ZnLiNaO2 (space group P3m1), ε = -3.6% along [0001], all other strain components zero
functional: HSEsol
average electron effective mass: 0.32 m0

Ni2Pd2CoMn (space group P2/m), -1.5% axial strain in the [010] direction
functional: HISS
remark: doubtful: the cell isn't fully relaxed
electronic density of states near the Fermi level (within about 0.2 eV): 0.313 states/eV per atom
spin polarisation near the Fermi level: -40.38 %
highest spin moment of any atom: 4.237 μ_B
strain energy Es: -0.613 meV/atom
uniaxial stress (tension positive): -1.295 GPa

TiCrSiC3 (space group P3m1)
functional: PET-OMat-S (machine-learned potential)
formation energy from the elements: 0.09 eV/atom

CrPS3 (space group C2/m)
functional: LDA
volume: 17.3 Å³ per atom